According to r2SCAN+rVV10, the reaction La-O + H2S → La-SH + H-O of one molecule with one La-O bond in amorphous La2Si2O7 network (representative La–O bond of 2.43 Å, attacked La 6-coordinated by O, leaving O bonded to 1 Si and 2 La at 116° and 136° to the bond, transition state) (remark: a learned potential made the glass; other bonds change too; the attacked bond doesn't fully break; a higher saddle may lie on the way) has a net charge on the attacked La by Bader partitioning of 2.18 e, an AIM charge on the departing oxygen atom of -1.48 e, a net Bader charge on the reacting molecule's S of -0.61 e and a partial charge (Bader) on the transferred H of 0.55 e.
At the r²SCAN level, an O atom (bonded to 1 In, 2 Ga and 1 Zn; 3.98 Å from the defect) at interstitial H (charge -1; as a hydroxyl; nearest metals Ga at 2.4 Å, Zn at 2.5 Å, In at 2.6 Å, Zn at 2.8 Å and Zn at 2.8 Å) in amorphous In-Ga-Zn-O (In:Ga:Zn = 1:3:2) (remark: such values missed their lab check; a learned potential made the glass; metals trap two of the electrons, and in HSE06 such forms are almost never as stable as charge +1) shows a nuclear quadrupole coupling constant C_Q of ¹⁷O of -1.12 MHz and a ηQ of 0.85.
At the LAK on r2SCAN geometries level, an O atom (bonded to 3 Ga; 2.89 Å from the defect) at an O vacancy holding one H (charge -1; as H on metal; the missing O was bonded to 3 Ga; nearest metals Ga at 1.9 Å, Ga at 1.9 Å, Ga at 2.0 Å, Ga at 2.6 Å and Ga at 3.2 Å) in amorphous form of Ga2O3 (remark: such values missed their lab check; a learned potential made the glass; metals trap two of the electrons) shows a nuclear quadrupole coupling constant C_Q of ¹⁷O of 4.19 MHz.
At the LAK ΔSCF on r2SCAN geometries level, a Ga atom (neighbours O at 1.83, 1.86, 1.86, 2.02 and 2.34 Å; nearest metal In at 3.11 Å; 3.08 Å from the defect) at interstitial H (charge +1; as a hydroxyl; nearest metals Ga at 2.4 Å, In at 2.6 Å, Ga at 2.8 Å, Ga at 2.9 Å and In at 3.0 Å) in amorphous InGaO_x (In/Ga = 2/1) (remark: not checked against measurements; a learned potential made the glass; without the cell's charged background, about 0.2 eV higher per unit of positive charge) shows a gallium 2p core-level binding energy minus its mean value in the film without defects of 0.24 eV.
According to GGA-PBEsol, the band of the bend of CH bonded to two C and Ru (mixed with the skeletal bend at CH bonded to two C and Ru; the 6th highest in wavenumber of 7 such; 11 modes per cell) at the reacting site after the step RuCp2 → C10H9Ru* + H* (RuCp2 dissociates at a C-H bond of a ring) on Ir(111) with a (2×2) O adlayer at quarter-monolayer coverage in fcc hollows (lateral cell size 1.0 nm²) (remark: such values missed their lab check in r2SCAN+rVV10; the product may have lower forms) has an intensity-weighted centroid of the harmonic frequencies of 831 cm⁻¹.
According to r2SCAN on r2SCAN+rVV10 geometries, a C atom (bonded to O and Ru, and to Cu of the surface; one of 2 alike) of intact adsorbed RuCpEt(CO)2 on bare (111)-oriented copper surface (θ = 1.14 nm⁻²) has an atoms-in-molecules (AIM) charge on C in the ground state of 0.81 e, a q_Bader(C) with the core hole (hole charge included) of 0.10 e and an adsorbate Bader electron gain in the core-hole state (overstates charge transfer) of 1.06.
According to PW6B95-D3(BJ)//ωB97X-D3(BJ), the association complex formed by RhHCl2 and SiH4 in the gas phase before they exchange ligands to yield RhH2Cl and SiH3Cl (on the triplet surface) (remark: not checked against measurements) has a ΔH(298 K) relative to separated reactants of -31.5 kJ mol⁻¹.
At the r2SCAN ΔSCF on r2SCAN+rVV10 geometries level, a Si atom (bonded to H and 3 C) of intact adsorbed SiHMe3 on (-111)-oriented monoclinic ZrO2 after surface hydroxylation (4.5 × 10¹⁴ OH/cm² in bridging sites) (θ = 0.75 nm⁻²) (remark: its lab check passed, but had no case like this) shows an EB(Si 2p3/2) (adsorbate-free surface E_vac = 0, calibrated to one experimental line) of 105.45 eV.
At the PBEsol on HSE06 geometries level, a S–C defect pair (SN–CN) in c-BN (Q = +1, S = 1/2, point group ~Cs) shows a spin population summed over all B atoms of 0.20 electrons, a spin population summed over all C atoms of 0.26 electrons, a spin population summed over all N atoms of 0.46 electrons and a spin population summed over all S atoms of 0.08 electrons.
At the HSE06 on r2SCAN geometries level, Zn2SnO4 (P4122) with Zr on 12.5% of the Zn sites (3.1×10²¹ cm⁻³) (periodic array of neutral dopants, site beside 4 O, at the undoped r2SCAN lattice, site symmetry 1, no spin-orbit coupling) (remark: not checked against measurements; the host is distorted throughout the cell; another form is close in energy, and other methods may prefer it) shows a shift on doping of the fourth-lowest level into which the valence band edge splits of 0.070 eV and a spectral weight of the fourth-lowest level into which the valence band edge splits of 17 %.
At the BEEF-vdW on rescaled rev-vdW-DF2 geometries level, F diffusing outward at the Mo(111) surface (areal density 1.9 F atoms/nm², from the strongest binding site no more than 2.15 Å below the surface to the strongest one on it) (remark: not checked against measurements) shows an overall ΔE‡ (no ZPE correction) of 0.70 eV.
According to harmonic transition-state theory on r2SCAN+rVV10//rev-vdW-DF2, the reaction MoH2Cp2* + H* → MoH2(Cp)* + CpH* on Mo/Si-terminated tetragonal MoSi2(110) (remark: the same calculation in rev-vdW-DF2 missed its lab check on barriers; only an estimate, as no saddle converged) has a 200 °C forward rate constant per site at unit coverages, log10(k/s⁻¹) of 1.5, a 300 °C forward rate constant per site at unit coverages, log10(k/s⁻¹) of 3.4, a 400 °C forward rate constant per site at unit coverages, log10(k/s⁻¹) of 4.7 and a log10 kb (s⁻¹ per site, unit coverages) at 300 °C of -1.2.
According to PBE0-D3(BJ)//ωB97X-D3(BJ), the reactant complex of the gas-phase ligand exchange Sc(N(CH3)2)3 + SiH2Cl2 → Sc(N(CH3)2)2Cl + SiH2ClN(CH3)2 (multiplicity = 1) (remark: not checked against measurements) has a ΔH(298 K) relative to separated reactants of -81.8 kJ mol⁻¹.
At the HSE06 level, a S–Ga defect pair (SO–GaSi) in alpha-quartz O2Si (space group P3221) (defect charge +2, electron spin 1/2, point symmetry ~C1) shows a spin population summed over all Ga atoms of 0.00 electrons, a spin population summed over all O atoms of 0.28 electrons, a spin population summed over all S atoms of 0.72 electrons and a spin population summed over all Si atoms of 0.00 electrons.
At the binary-encounter-Bethe (BEB) theory on G0W0 levels//ωB97X-D3(BJ) level, gaseous NO3 (name: the neutral radical of the nitrato ligand) (remark: not checked against measurements) shows a position of the maximum in the electron ionisation cross-section of 104 eV.
According to r²SCAN, an excess oxygen atom in a-NbN (avg. over cells, w/o ZPE) (remark: not checked against measurements; a most stable site has a host atom moved to another place, and a lower one may have been missed; a cell of the glass isn't fully settled; the settled glass's own saddles weren't calculated, which makes the barrier unsure; for H in metallic glasses such barriers are mostly above the measured ones; a learned potential made the glass) has a diffusion activation energy of 2.76 eV.
According to DD-PBE0 on HSE06 geometries, a Ti–Al defect pair (TiHf–AlHf) in ordered Hf0.5Zr0.5O2 (space group Pc) (polar orthorhombic phase, Hf and Zr in alternate (001) planes, charge 0, spin 1/2, about C1 symmetry, nucleus: Hf with 7 O at 2.05 to 2.30 Å, 3.61 Å from the atom with the most spin) (remark: a lower, rearranged state exists) has a spin density integrated over the atom's Voronoi cell of 0.000 electrons.
According to harmonic transition-state theory on RPBE//rev-vdW-DF2, the reaction (Cp)* → cyclo[CCHCHCHCH]* + H* on Al-terminated RuAl(100) precovered with 3.7 I per nm² (simulation cell of 1.07 nm² in the surface plane) has a log10 of the forward rate coefficient in s⁻¹ at 200 °C of -8.4, a log10 of the forward rate coefficient in s⁻¹ at 300 °C of -4.7, a log10 of the forward rate coefficient in s⁻¹ at 400 °C of -2.0 and a log10 kb (s⁻¹ per site, unit coverages) at 300 °C of 0.9.
At the r²SCAN level, a S–Ba defect pair (SO–BaHf) in m-HfO2 (most stable geometry for each charge state) (remark: not checked against measurements) shows a lowest eigenvalue of the elastic dipole tensor in charge state -2, with the Fermi level at the VBM (positive for lattice expansion) of 15.8 eV, a middle eigenvalue of the elastic dipole tensor, charge state -2, EF at the valence band maximum (positive for lattice expansion) of 39.5 eV and a largest principal value of the elastic dipole tensor in charge state -2 with the Fermi level at the VBM (positive for lattice expansion) of 49.5 eV.
At the HSE06 level, Fe on Ga's site next to interstitial Be in wurtzite GaN (space group P63mc) (in its lowest form at each charge) (remark: not checked against measurements) shows a variation in defect formation energy with Fermi level at the top of the valence band, charge state +2, isotropic volume change of -1.5% of 145 meV, a variation in defect formation energy with Fermi level at the top of the valence band, charge state +2, isotropic volume change of +1.5% of -143 meV, a change in defect formation energy at -2% biaxial strain in the (001) plane for charge state +2, with the Fermi level at the VBM of 320 meV, a change in defect formation energy at +2% biaxial strain in the (001) plane for charge state +2, with the Fermi level at the VBM of -52 meV, an E_form(ε = -1%) − E_form(ε = 0), uniaxial σ ∥ [100], q = +2, EF = EV, lowest-energy orientation of 119 meV and an E_form(ε = +1%) − E_form(ε = 0), uniaxial σ ∥ [100], q = +2, EF = EV, lowest-energy orientation of 13 meV.
At the r2SCAN+rVV10//rev-vdW-DF2 level, the reaction Ru(CH2CHCHCH2)(PhEt)* → Ru(CH2CHCHCH)(PhEt)* + H* on Ru(0001) precovered with 7.5 CO per nm² (1.59 nm² cell, PhEt: ethylbenzene) (remark: the same calculation in rev-vdW-DF2 missed its lab check on clean surfaces' barriers) shows a transition-state energy relative to the gas-phase reactant of -2.13 eV.
At the r²SCAN level, Sr on Pb's site in Pb2ZrTiO6 (space group R3m) (on the 3a site with 9 O neighbours at a mean 2.77 Å) (remark: a lower state may be missing) shows an unpaired electron count at charge +4 of 0.0, an unpaired electron count at charge +3 of 1, an unpaired electron count at charge +2 of 0.0 and an unpaired electron count at charge 0 of 0.0.
According to LAK on r2SCAN geometries, an O atom (bonded to 1 In, 2 Ga and 1 Zn; to 1 In, 1 Ga and 2 Zn without the defect; 3.15 Å from the defect) at an O vacancy (charge +2; the missing O was bonded to 2 In and 1 Ga; nearest metals Ga at 2.3 Å, In at 2.5 Å, Zn at 2.6 Å, In at 2.9 Å and Zn at 3.2 Å) in amorphous InGaZnO4 quenched at 3 K/ps (remark: such values missed their lab check; a learned potential made the glass; includes a lasting rearrangement of the glass) has a nuclear quadrupole coupling constant C_Q of ¹⁷O of 2.53 MHz.
According to ωB97M-V/SMD//B3LYP-D4, Si–Ge bond cleavage in SiH(GeH3)2-GeH3 (SiGe cluster model) by OH⁻ and N(CH3)4⁺ in aqueous solution (associative route in 1 M pre-associated etchant with 3 extra explicit solvent waters) (remark: this method missed its lab check) has an Eel(reactant complex) − Eel(separated reactants) of -30.8 kJ mol⁻¹, an electronic energy of the first transition state (Si-O bond formation) relative to the separated reactants of -20.9 kJ mol⁻¹, an Eel(INT1, adduct) − Eel(separated reactants) of -45.2 kJ mol⁻¹, an Eel(INT2, bond cleaved, new group on the center) − Eel(separated reactants) of -50.0 kJ mol⁻¹, a relative electronic energy of TS3 (H transfer, separated reactants set to zero) of -25.4 kJ mol⁻¹ and a ΔE_elec of the product complex vs. separated reactants of -105.1 kJ mol⁻¹.
According to HSE06 on r2SCAN geometries, a Zn atom (bonded to 4 O; 3.10 Å from the defect) at interstitial H (charge +1; as a hydroxyl; nearest metals Zn at 2.4 Å, Ga at 2.5 Å, Ga at 2.5 Å, In at 2.7 Å and In at 2.8 Å) in amorphous In-Ga-Zn oxide (In:Ga:Zn = 1:4:1) (remark: such values missed their lab check; a learned potential made the glass) has a ⁶⁷Zn quadrupolar coupling constant C_Q of 22.9 MHz.
According to RPBE at r2SCAN's lattice, a substitutional S impurity at the O site (SO) in bixbyite In2O3 (space group Ia-3) (charge state +2, C1 symmetry) has a sulfur–oxygen bond distance in the defect center of 1.700 Å.
At the PW6B95-D3(BJ)//ωB97X-D3(BJ) level, the reactant complex of the gas-phase abstraction Ti(N(CH3)2)2Cl2 + SiH3 → Ti(N(CH3)2)2Cl + SiH3Cl (doublet) (remark: not checked against measurements) shows a ΔH(298 K) relative to separated reactants of -23.9 kJ mol⁻¹.
According to PBEsol ΔSCF on r2SCAN+rVV10 geometries, a surface Si atom (bonded to 3 Ge, and to N of the adsorbate; 0.4 Å below the adsorbate-free surface's top heavy atom) beside reacted Sn(NMe2)4 (split into C6H18N3Sn (on Ge and Si) and C2H6N (on Si)) on bare Si0.5Ge0.5(100), with buckled dimers (p(2×2)) (coverage 0.82 per nm²) (remark: its lab check passed, but had no case like this; one random arrangement of the alloy; other products may be lower) has an EB(Si 2p3/2) (adsorbate-free surface E_vac = 0, calibrated to one experimental line) of 104.73 eV and a Si 2p3/2 binding energy shift relative to the substrate peak of 0.44 eV.
According to GGA-PBEsol, the band of the O-H stretch of hydrogen-bonded OH bonded to two Al (the higher in wavenumber of 2 such; one mode per cell) at the reacting site after the step O-SiMe3* + ZnEt2 → O-ZnEt* + SiMe3Et (earlier: SiMe3(NMe2) binds at O-H and loses NMe2 as HNMe2) on hydroxylated α-Al2O3(0001) slab bearing 15.3 bridging OH per square nanometer of surface (lateral cell size 1.4 nm²) (remark: not checked against measurements; another conformer than in r2SCAN+rVV10; the product may have lower forms) has an infrared band strength per cell for out-of-plane polarisation of 0.5 km/mol.
At the rev-vdW-DF2//r2SCAN+rVV10 level, the reaction AsH3(g) → AsH2* + H* (dissociative adsorption; AsH2 goes to the Ga atom and H to the As atom) at two bonded surface atoms (bare Ga and bare As) on −1.5% biaxially strained clean GaAs(110) (1.31 nm² slab cell) (remark: not checked against measurements) shows an adsorption energy before reaction (negative if bound) of -0.50 eV, a reaction energy relative to the separated reactants of -0.07 eV and a ΔE_rxn from the separated reactants to the product, at the most favourable site found of -0.58 eV.
At the PBEsol on rescaled r2SCAN geometries level, one hydrogen atom captured by a single vacancy in tetragonal Ta (space group P42/mnm) (most stable of the inequivalent Ta sites, vacancies equilibrated, in 1 bar of H2, assuming no compound precipitates) (remark: not checked against measurements) shows a log₁₀ ceq (dissolved H atoms per host atom, T = 100 °C) of -32.2, a log₁₀ ceq (dissolved H atoms per host atom, T = 400 °C) of -19.5 and a log₁₀ ceq (dissolved H atoms per host atom, T = 800 °C) of -13.6.
At the r2SCAN+rVV10 level, the reaction Mg-O + HF → Mg-F + H-O of one molecule with one Mg-O bond in amorphous CaMgSi2O6 network (at one 2 Å bond picked for a low transition state, with the attacked Mg bonded to 5 O, and the leaving O to 1 Si, 2 Mg and 1 Ca at angles of 93°, 113° and 118° to the bond) (remark: a learned potential made the glass; other bonds change too; the molecule splits at another bond first; the attacked bond doesn't fully break) shows a zero-point energy correction to the reaction energy (relative to the free gas and the empty glass) of 0.11 eV.